With transition-state theory on rev-vdW-DF2//r2SCAN+rVV10, we obtain for RuO4 adsorbed on a full inhibitor layer of hexafluoroacetylacetone (enol) (bound by Hhfac + NH2* → C5HO2F6* + NH3; 1.7 per nm²), less one molecule per cell, on amorphous Si3N4 with 4.3 NH2 and 4.3 NH per 100 Å² of surface (A = 1.16 nm² per cell) (remark: not checked against measurements; one patch of a glass that a learned potential made; the slab has a lower form; with estimated vibrations) an Arrhenius E_des for intact molecular desorption at 250 °C of 0.52 eV, a log10(k_des/s⁻¹) for molecular desorption at 150 °C of 9.2, a log10(k_des/s⁻¹) for molecular desorption at 250 °C of 10.4 and a log10(k_des/s⁻¹) for molecular desorption at 350 °C of 11.2.

Calculations on MoF6* → MoF5* + F* on Si-terminated tetragonal MoSi2(112) with 16.9 preadsorbed Si atoms/nm² (in-plane cell area 1.24 nm²) with optB88-vdW//rev-vdW-DF2 (remark: this method puts whole depositions too far uphill; the layer rearranges into a lower form than its reference; the surface itself rearranges; an adsorbed state may be short-lived; a ligand has nearly left the adsorbed molecule; the layer has a lower arrangement that the search missed) yield a reaction energy E_rxn, non-interacting separate adsorbates of -0.59 eV.